Pb2Sn2SeSTe2 [Pmm2, #25] | M06-SX (remark: doubtful: it includes the strain energy of another functional's geometry) | mixing enthalpy with respect to Pmm2 PbSnSeTe and Pmm2 PbSnSTe 1.461 meV per atom